Calculated properties

Formula & Symmetry & System & Functional & Remark & Principal ¹⁹F hyperfine value (smallest in size) [MHz] & Principal ¹⁹F hyperfine value (middle in size) [MHz] & Principal ¹⁹F hyperfine value (largest in size) [MHz] & Core-polarization part of the isotropic ¹⁹F hyperfine coupling [MHz] \\
\hline
HfZrO$_{4}$ (hafnium zirconate) & Pc, #7 & interstitial hydrogen adjacent to fluorine replacing oxygen (H$_{i}$–F$_{O}$), polar orthorhombic phase, Hf and Zr in alternate (001) planes, charge -1, spin 1/2, on the O site with 1 Hf and 2 Zr at a mean 2.11 Å, about C1 symmetry, nucleus: F with 2 Hf at 2.08 to 2.68 Å, 1 H at 2.10 Å, 2 Zr at 2.15 to 2.50 Å and 1 O at 2.38 Å, part of the defect, 2.15 Å from the atom with the most spin & HSE06 & this charge is never the stable one; in a test radical the isotropic part was over 25% off the all-electron value & 7.30 & 11.2 & 76.7 & -10.5 \\
monoclinic ZrO2 & P21/c & interstitial F next to interstitial H, charge +1, spin 1/2, about C1 symmetry, nucleus: F with 2 O at 2.14 to 2.31 Å and 3 Zr at 2.25 to 2.47 Å, part of the defect, 2.14 Å from the atom with the most spin & HSE06 & in a test radical the isotropic part was over 25% off the all-electron value & 161 & 166 & 615 & -103 \\
4H-SiC & P63mc & F on C's site next to a vacancy of C, 4H polytype, charge +2, spin 1/2, on the quasi-cubic site of C and the quasi-cubic site of C, about C1 symmetry, nucleus: F with 2 Si at 1.88 to 1.90 Å, part of the defect, 3.73 Å from the atom with the most spin & HSE06 & rough, as it's sensitive to the k-mesh; in a test radical the isotropic part was over 25% off the all-electron value & -32.3 & -35.5 & -37.7 & -0.11 \\
Ge (germanium) & - & interstitial fluorine adjacent to a monovacancy (F$_{i}$–Vac$_{Ge}$), at the measured lattice, charge -2, spin 1/2, about C1 symmetry, nucleus: F with 1 Ge at 1.80 Å, part of the defect, 2.6 Å from the atom with the most spin & HSE06 & probably depends on the cell's size; sensitive to the k-mesh; in a test radical the isotropic part was over 25% off the all-electron value & 1.00 & 8.90 & 65.4 & -16.1 \\